Calculated properties

We ran LDA on Sn3Cu4Au in Pmm2 and found that its ΔHf is 0.08 eV per atom. When YCsTe2 in R3m is calculated with r2SCAN, the ΔHf is -1.67 eV per atom. We ran r2SCAN on ScAl4Sb4P in I-4 and found that its ΔHf is -0.37 eV per atom. When GdSH in P63/mmc is calculated with PET-OMat-S (machine-learned potential), the ΔHf is -1.56 eV per atom. When ZnAg2GeTe4 in I-4 is calculated with HSE06, the ΔHf is -0.28 eV per atom. When VRuTaN3 in P3 is calculated with r2SCAN, the ΔHf is -0.61 eV per atom. When ZnNiBaF6 in P312 is calculated with HSE06, the ΔHf is -3.02 eV per atom. We ran PBEsol on La2Mg in Cmcm and found that its ΔHf is -0.04 eV per atom.